DFT results

Calculations on a Ga atom (neighbours O at 1.82, 1.84 and 1.88 Å; nearest metal Ga at 2.58 Å; 1.98 Å from the defect) with the most spin in its sphere at an O vacancy (charge +1; the missing O was bonded to 3 Ga; nearest metals Ga at 1.8 Å, Ga at 2.0 Å, Ga at 2.4 Å, Ga at 2.8 Å and Zn at 3.4 Å) in amorphous InGaZnO4 (cooled at 3 K/ps) with DFT (r2SCAN) (remark: a learned potential made the glass; this form is never the stable one in HSE06) yield a local s spin magnetization inside the PAW sphere of 0.077 electrons, a spin-up minus spin-down p occupancy of the atom's PAW sphere of 0.115 electrons and a d spin density integrated over the atom's PAW sphere of 0.011 electrons.